Calculated properties

According to DFT-r2SCAN, La6NiRh2 (P21/c) has an occupation n_5d per La atom of 2.2, a centre of gravity of the occupied La 5d states with respect to the Fermi energy of -1.66 eV, an occupation n_4f per La atom of 0.2, a centre of gravity of the occupied La 4f states with respect to the Fermi energy of -1.78 eV, an occupation n_3d per Ni atom of 8.8 and a centre of gravity of the occupied Ni 3d states with respect to the Fermi energy of -2.37 eV.

At the DFT-r2SCAN level, HfPd12Cu6 (R-3) shows a Cu NQCC (absolute value) of 3.77 MHz and a highest zero-field quadrupole resonance frequency of the Cu nuclei of 1.95 MHz.

At the DFT-HSE06 level, La₄Si₂O₇S₃ (I4₁/amd, #141) shows a computed bandgap energy of 3.74 eV.

According to DFT-r2SCAN, V₅NiPt₄ (P4/mmm, #123) has a magnetic moment per atom of 0.04 μ_B/atom.

At the r²SCAN+rVV10 level, Ba₂YAlTe₅ (Cmc2₁, #36) shows an electron m* (∥ a) of 0.21 m_e, an electron effective mass along [001] of 0.81 m_e and a conduction-band effective mass along b of 1.8 m_e.

At the DFT-r2SCAN level, Ca₃In₂Si₄ (C2/m, #12) shows a C11 of 59.0 GPa, a C12 of 54.9 GPa, a C13 of 25.7 GPa, a C22 of 111 GPa, a C23 of 28.9 GPa and a C33 of 104 GPa.

According to r²SCAN+U, Sr2YWO6 (P21/c) has a magnetic polarization J of 0.083 T.

According to DFT-HSE06, Ce₂EuSi₂S₈ (Cc, #9) has a computed E_g (direct) of 2.40 eV.